Compound & Symmetry & Method & Highest polar longitudinal frequency [cm-1] \\
\hline
double perovskite Sm2CoMnO6 & - & r2SCAN+U and HSE06 & 678 \\
ordered Mg2Sn0.5Ge0.5 & R-3m & r2SCAN meta-GGA & 253 \\
K3NaFeCl6 & C2/c & r2SCAN+U+rVV10 and HSE06 & 266 \\
Mg2CdSeS2 & Cmc21 & r2SCAN and r2SCAN+rVV10 & 402 \\